Computed values

At the r²SCAN level, the O-doped (112̄4)[11̄00] symmetric tilt GB in hcp Ru (most stable site, solute coverage of 1 atom per 0.65 nm²) shows a d_min(O-Ru) at the O solute of 1.94 Å, a Bader charge on the O solute atom of -0.99 e and a Voronoi cell volume of the O solute of 10.8 Å3.